In3As2Sb (space group Immm, No. 71), +3% biaxial strain in the (001) plane | TASK | density of states within about 0.2 eV of the Fermi level 0.524 states/eV per atom
cesium thallium chloride (Cs2TlCl5) (space group I4mm, No. 107), -1.5% uniaxial strain along [110] | PBEsol | calculated band gap 2.19 eV
silver tin thallium sulfide (AgSnTlS3) (space group Cmcm, No. 63), -0.8% biaxial strain in the (001) plane | PBEsol | onset of strong absorption (10 per μm) 1.378 eV | reflectance at 589 nm 45.87 % | refractive index at 589 nm 4.541 | refractive index at 193 nm 1.371 | extinction coefficient at 193 nm 1.954
Ta5Fe4Cu intermetallic (space group P4/mmm, No. 123), on the lattice of Hf5Fe4Cu | PBEsol | mean distance to the nearest neighbour 2.690 Å | mean distance from the Ta site to its first shell of neighbours 2.805 Å
Cu3IrIn8 intermetallic (space group Pm-3m, No. 221) | optB88-vdW | calculated band gap 0.00 eV
Ag2CoSiTe4 (space group I-42m, No. 121) | MACE-MPA-0 (machine-learned potential) | volume 29.1 Å³ per atom
Ta2OsIr2NiZn2 (space group C222, No. 21), at 5 GPa | r2SCAN | density of states within about 0.4 eV of the Fermi level 0.394 states/eV per atom
Co2PtNi3 intermetallic (space group P3m1, No. 156), -1.2% biaxial strain in the (0001) plane | PBEsol | lattice constant a 2.524 Å | lattice constant c 12.26 Å | density 12.01 g/cm³ | mean distance to the nearest neighbour 2.454 Å | shortest distance from Pt to its first shell of neighbours 2.524 Å | longest distance from Pt to its first shell of neighbours 2.646 Å
LaLuO3 (space group P3m1), +1.6% biaxial strain in the (11-20) plane, other dimensions held | vdW-DF-C09 | mean electron effective mass 1.09 electron masses
Cs2InBr4Cl (space group I4mm, No. 107) | HSE06 | formation energy -1.58 eV per atom
C34H54S2 (space group P-1, No. 2) | LDA (remark: doubtful: it includes the strain energy of another functional's geometry) | formation energy -0.23 eV per atom
W6Ni7 (space group R-3m), +0.5% biaxial strain in the (0001) plane | r2SCAN | lattice constant a 4.747 Å | lattice constant c 25.59 Å | density 15.10 g/cm³ | mean distance to the nearest neighbour 2.472 Å | shortest distance from Ni to its first shell of neighbours 2.359 Å | longest distance from Ni to its first shell of neighbours 2.869 Å
C8H8OSe2 (space group P-1, No. 2) | r2SCAN+D3(BJ) (remark: doubtful) | mean electron effective mass 4.95 electron masses
GeSi6C (space group Amm2, No. 38), -0.75% uniaxial strain along [001] | r2SCAN | volume 17.6 Å³ per atom
Ga4Al3Sb4As3 (space group Imm2, No. 44) | r2SCAN | calculated band gap 0.82 eV
Mn3Fe3Co2Ni2 intermetallic (space group P4mm, No. 99) | PBEsol (remark: doubtful) | volume 10.4 Å³ per atom
D022 VPt3 (space group I4/mmm, No. 139), -1.2% biaxial strain in the (001) plane | PBEsol+DMFT | largest lasting moment of a d shell in the paramagnet 0.604 μB | largest instantaneous moment of a d shell 1.950 μB | mass enhancement of the quasiparticles 1.388
In4Al3P2As5 (space group R3m, No. 160) | HSE06 | calculated band gap 1.25 eV
Y7Ni2TeSe (space group Imm2, No. 44) | HSE06 | density of states within about 0.4 eV of the Fermi level 0.640 states/eV per atom
WFe2Ni intermetallic (space group P4/mmm, No. 123), +1.6% biaxial strain in the (001) plane | PBEsol | density of states within about 0.2 eV of the Fermi level 0.959 states/eV per atom | mean Fermi velocity 2.330 10⁵ m/s | spin polarisation near the Fermi level -27.47 % | largest spin moment on one atom 0.957 μB | orbital moment of the most magnetic element 0.033 μB | energy relative to the unstrained cell 5.820 meV/atom
Pd2CuGa intermetallic (space group P4/mmm, No. 123), +1.6% biaxial strain in the (001) plane | HISS | density of states within about 0.2 eV of the Fermi level 0.161 states/eV per atom | mean Fermi velocity 8.287 10⁵ m/s | energy relative to the unstrained cell 3.973 meV/atom | mean in-plane stress, positive in tension 2.329 GPa
Co4Cu3Pd intermetallic (space group P-6m2, No. 187) | PBEsol+SOC | density of states within about 0.2 eV of the Fermi level 1.121 states/eV per atom | largest spin moment on one atom 1.691 μB | largest orbital moment on one atom, in size 0.070 μB
titanium ruthenium silicide (TiRuSi) (space group Pnma, No. 62), -4.5% biaxial strain in the (001) plane | HSE06 | calculated band gap 0.00 eV
hafnium platinum nickel silicide (Hf2PtNiSi4) (space group Pm, No. 6), -1.5% biaxial strain in the (001) plane | AM05 | volume 14.3 Å³ per atom